Task: estimate the HSE06 on r²SCAN geometries result for 4H-SiC (P63mc) doped with beryllium to 1.3×10²¹ cm⁻³ (2.78% of the carbon sites) (periodic array of neutral dopants, site beside 4 Si (quasi-cubic), at the undoped r2SCAN lattice, site symmetry 3m, no spin-orbit coupling) (remark: not checked against measurements; another form is close in energy, and other methods may prefer it; the valence band edge is ill-defined).
Answer: calculated average energy of the lowest minority-spin dopant band in the gap above the VB edge 1.16 eV, calculated E_IB,bottom − E_V for the lowest minority-spin impurity band in the gap 1.08 eV, calculated lowest spin-minority gap impurity band, upper edge above the VBM 1.46 eV, filling fraction of the lowest-lying minority-spin impurity band within the gap 87 %, localisation on the Be atom of the lowest minority-spin in-gap impurity band 28 % and weight of the lowest minority-spin in-gap impurity band on the atoms neighboring Be 35 %

Q: What does TASK on r²SCAN geometries give for P6_3mc GaN with a substitutional Sn_N concentration of 6.1×10²⁰ cm⁻³ (1.39% of N sites) (periodic array of neutral dopants, at the undoped r2SCAN lattice, no spin-orbit coupling) (remark: not checked against measurements)?
A: The calculated average energy of the lowest minority-spin dopant band in the gap above the VB edge is 1.40 eV, the calculated E_IB,bottom − E_V for the lowest minority-spin impurity band in the gap is 1.36 eV, the calculated lowest spin-minority gap impurity band, upper edge above the VBM is 1.42 eV, the filling fraction of the lowest-lying minority-spin impurity band within the gap is 100 %, the localisation on the Sn atom of the lowest minority-spin in-gap impurity band is 34 % and the weight of the lowest minority-spin in-gap impurity band on the atoms neighboring Sn is 22 %.